Compound & System & Method & Remark & Result \\
\hline
free-standing Hf$_{0.5}$Zr$_{0.5}$O$_2$ slab (parent phase: polar orthorhombic Pca21, orientation: (111), cation layers: 5) & polar axis c, Hf and Zr in alternate planes, with 2 × (O replaced by NH) on each face per 45 Å² cell & r²SCAN+rVV10 & not checked against measurements & layer-averaged cation Bader charge (cation layer 1, numbered from the positive face of the polarisation) 2.60 e; layer-averaged cation Bader charge (cation layer 2, numbered from the positive face of the polarisation) 2.67 e; layer-averaged cation Bader charge (cation layer 3, numbered from the positive face of the polarisation) 2.67 e; layer-averaged cation Bader charge (cation layer 4, numbered from the positive face of the polarisation) 2.64 e; layer-averaged cation Bader charge (cation layer 5, numbered from the positive face of the polarisation) 2.62 e \\
free-standing HfO$_2$ slab (parent phase: polar orthorhombic Pca21, orientation: (101), cation layers: 8) & polar axis c, with 5 H2O taken up on each face per 36 Å² cell & r²SCAN+rVV10 & not checked against measurements; it may have no barrier to the lower form; only metastable & layer-averaged cation Bader charge (cation layer 1, numbered from the positive face of the polarisation) 2.68 e; layer-averaged cation Bader charge (cation layer 2, numbered from the positive face of the polarisation) 2.66 e; layer-averaged cation Bader charge (cation layer 3, numbered from the positive face of the polarisation) 2.66 e; layer-averaged cation Bader charge (cation layer 4, numbered from the positive face of the polarisation) 2.66 e; layer-averaged cation Bader charge (cation layer 5, numbered from the positive face of the polarisation) 2.67 e; layer-averaged cation Bader charge (cation layer 6, numbered from the positive face of the polarisation) 2.66 e \\